First-principles data

- transition state in the aqueous cleavage of the In-N bond of In(OH)2(H2O)-NH2 (a cluster model of InN) by acid hydrolysis with H3O⁺, 3 further explicit waters, etchant at 1 mol/L, hydrolysis; at this point: In-N breaks: B3LYP-D4/C-PCM In–N distance to the leaving group 2.965 angstrom, modulus of the imaginary frequency ω_i 166 cm-1
- intermediate (IM) on the aqueous-phase pathway for In–N bond breaking by HCl in the In(OH)2(H2O)-NH2 cluster model of InN, 3 further explicit waters, etchant at 1 mol/L, its parts already together, a path on which the metal first binds the new group; at this point: with the bond whole and a new group other than water on the metal: B3LYP-D4/C-PCM In–N distance to the leaving group 2.290 angstrom, In–Cl distance to the incoming group 2.438 angstrom, angle between the newly bound group and the leaving group at the reaction center 94 degrees
- transition state 2 of the In(OH)2(H2O)-NHIn(OH)2(H2O) + HF2⁻ reaction in aqueous solution (In–N scission, cluster model of InN), 3 further explicit waters, etchant at 1 mol/L, a path on which the metal first binds the new group; at this point: In-F forms: B3LYP-D4/C-PCM In–N distance to the leaving group 2.185 angstrom, modulus of the imaginary frequency ω_i 89 cm-1, length of the forming In–F bond 3.011 angstrom, forming bond–leaving group bond angle 164 degrees
- first transition state in the aqueous cleavage of the In-N bond of [In(OH)3-NH2]⁻ (a cluster model of InN in an alkali) by HF2⁻, 3 further explicit waters, etchant at 1 mol/L, a path on which the metal first binds the new group; at this point: In-F forms: B3LYP-D4/C-PCM (remark: continuum solvation is poor at so high a charge) In–N distance to the leaving group 2.204 angstrom, modulus of the imaginary frequency ω_i 85 cm-1, length of the forming In–F bond 2.922 angstrom, forming bond–leaving group bond angle 74 degrees
- transition state 2 of the In(OH)F(H2O)-NHIn(OH)2(H2O) + HF2⁻ reaction in aqueous solution (In–N scission, cluster model of InN), 3 further explicit waters, etchant at 1 mol/L, a path on which the metal first binds the new group; at this point: In-F forms: B3LYP-D4/C-PCM In–N distance to the leaving group 2.198 angstrom, modulus of the imaginary frequency ω_i 71 cm-1, length of the forming In–F bond 2.973 angstrom, forming bond–leaving group bond angle 74 degrees
- intermediate minimum on the reaction profile for In–N scission by the F⁻ anion in the water-solvated InN model cluster In(OH)F(H2O)-NHIn(OH)2(H2O), 3 further explicit waters, etchant at 1 mol/L, a path on which the metal first binds the new group; at this point: with the bond whole and a new group other than water on the metal: B3LYP-D4/C-PCM In–N distance to the leaving group 2.223 angstrom
- first saddle point on the reaction path for In–N bond rupture by HF in water-solvated InCl2(H2O)-NH2 (cluster model for InN), 3 further explicit waters, etchant at 1 mol/L, a path on which the metal first binds the new group; at this point: In-F forms: B3LYP-D4/C-PCM In–N distance to the leaving group 2.194 angstrom, modulus of the imaginary frequency ω_i 85 cm-1, length of the forming In–F bond 3.038 angstrom, forming bond–leaving group bond angle 60 degrees
- gaseous In(NMe2)3: PBE0-D3(BJ) In-N bond distance, center to ligand 2.021 angstrom, IAO atomic charge at the In center 1.05 e, Bader partial charge on the In centre 1.61 e
- gaseous In(NMe2)⁻, doublet, anion of: (dimethylamido)indium: ωB97X-D3(BJ) (remark: more diffuse functions might bind the anion more) In–N distance 2.142 angstrom
- gaseous In(NHMe)⁻, doublet, anion of: (methylamido)indium: ωB97X-D3(BJ) (remark: more diffuse functions might bind the anion more) In–N distance 2.124 angstrom
- gaseous In(triaz), triaz: 1,3-diisopropyltriazenido: PBE0-D3(BJ) In-N bond distance, center to ligand 2.354 angstrom, IAO atomic charge at the In center 0.33 e, Bader partial charge on the In centre 0.66 e
- gaseous In(NCO), name: (isocyanato)indium: ωB97X-D3(BJ) In–N distance 2.108 angstrom
- gaseous In(NMe2)2⁺, singlet, cation of: bis(dimethylamido)indium: ωB97X-D3(BJ) (remark: a ground state's spin is unsure) centre-to-ligand In–N distance 1.921 angstrom, N–In–N valence angle 174 degrees
- gaseous In(NCO)⁻, doublet, anion of: (isocyanato)indium: ωB97X-D3(BJ) In–N distance 2.241 angstrom
- transition state in the aqueous cleavage of the In-N bond of InCl2(H2O)-NH2 (a cluster model of InN) by OH⁻, 3 further explicit waters, etchant at 1 mol/L, hydrolysis; at this point: In-N breaks: B3LYP-D4/C-PCM In–N distance to the leaving group 3.141 angstrom, modulus of the imaginary frequency ω_i 120 cm-1
- first transition state in the aqueous cleavage of the In-N bond of [In(OH)3-NH2]⁻ (a cluster model of InN in an alkali) by HF, 3 further explicit waters, etchant at 1 mol/L, a path on which the metal first binds the new group; at this point: In-F forms: B3LYP-D4/C-PCM In–N distance to the leaving group 2.222 angstrom, modulus of the imaginary frequency ω_i 97 cm-1, length of the forming In–F bond 2.923 angstrom, forming bond–leaving group bond angle 79 degrees
- first intermediate in the aqueous oxidation of the In-N bond of In(OH)2(H2O)-NH2 (a cluster model of InN) by Br2, 3 further explicit waters, etchant at 1 mol/L, multistep oxidation; at this point: with the bond whole and no new group other than water on the metal: B3LYP-D4/C-PCM In–N distance to the leaving group 2.199 angstrom
- solute InCl2(H2O)-NH2 in liquid H2O, before any attack on the bond shown by the dash, its lowest tautomer has a proton moved: B3LYP-D4/C-PCM In–N distance to the leaving group 2.212 angstrom
- gaseous In(NH2)3, name: triamidoindium: ωB97X-D3(BJ) centre-to-ligand In–N distance 2.018 angstrom, N–In–N valence angle 120 degrees
- gaseous In(NMe2)⁺, doublet, cation of: (dimethylamido)indium: ωB97X-D3(BJ) In–N distance 2.412 angstrom
- transition state in the aqueous cleavage of the In-N bond of In(OH)2(H2O)-NH2 (a cluster model of InN) by water, 3 further explicit waters, in pure water, hydrolysis; at this point: In-N breaks: B3LYP-D4/C-PCM In–N distance to the leaving group 2.981 angstrom, modulus of the imaginary frequency ω_i 166 cm-1
- first saddle point on the reaction path for In–N bond rupture by HCl in water-solvated In(OH)F(H2O)-NHIn(OH)2(H2O) (cluster model for InN), 3 further explicit waters, etchant at 1 mol/L, its parts already together, a path on which the metal first binds the new group; at this point: In-Cl forms: B3LYP-D4/C-PCM In–N distance to the leaving group 2.180 angstrom, modulus of the imaginary frequency ω_i 48 cm-1, length of the forming In–Cl bond 3.411 angstrom, forming bond–leaving group bond angle 144 degrees
- gaseous In(NEtMe)2, name: bis(ethylmethylamido)indium: ωB97X-D3(BJ) centre-to-ligand In–N distance 2.072 angstrom, N–In–N valence angle 106 degrees
- transition state in the aqueous cleavage of the In-N bond of In(OH)2(H2O)-NHIn(OH)2(H2O) (a cluster model of InN) by water, 3 further explicit waters, in pure water, hydrolysis; at this point: In-N breaks: B3LYP-D4/C-PCM In–N distance to the leaving group 3.226 angstrom, modulus of the imaginary frequency ω_i 111 cm-1
- transition state in the aqueous cleavage of the In-N bond of [In(OH)3-NH2]⁻ (a cluster model of InN in an alkali) by OH⁻, 3 further explicit waters, etchant at 1 mol/L, hydrolysis; at this point: In-N breaks: B3LYP-D4/C-PCM (remark: continuum solvation is poor at so high a charge) In–N distance to the leaving group 3.251 angstrom, modulus of the imaginary frequency ω_i 95 cm-1
- first saddle point on the reaction path for In–N bond rupture by HF in water-solvated In(OH)2(H2O)-NHIn(OH)2(H2O) (cluster model for InN), 3 further explicit waters, etchant at 1 mol/L, a path on which the metal first binds the new group; at this point: In-F forms: B3LYP-D4/C-PCM In–N distance to the leaving group 2.156 angstrom, modulus of the imaginary frequency ω_i 105 cm-1, length of the forming In–F bond 2.799 angstrom, forming bond–leaving group bond angle 79 degrees
- second saddle point along the reaction path for In–N bond rupture by H3PO4 in water-solvated In(OH)2(H2O)-NHIn(OH)2(H2O) (cluster model for InN), 3 further explicit waters, etchant at 1 mol/L, a path on which the metal first binds the new group; at this point: In-O forms: B3LYP-D4/C-PCM In–N distance to the leaving group 2.211 angstrom, modulus of the imaginary frequency ω_i 81 cm-1, length of the forming In–O bond 2.730 angstrom, forming bond–leaving group bond angle 99 degrees